DFT results

When the dissociation of adsorbed HCOO into adsorbed HCO and O on Ru(0001) is calculated with harmonic transition-state theory on r2SCAN+rVV10//rev-vdW-DF2 (remark: the same calculation in rev-vdW-DF2 missed its lab check on barriers), the log10 k_f(200 °C) in s⁻¹ is 3.0, the log10 k_f(300 °C) in s⁻¹ is 4.7, the log10 k_f(400 °C) in s⁻¹ is 5.8 and the log10(k_rev/s⁻¹) at 300 °C, per site at unit coverages is 2.4.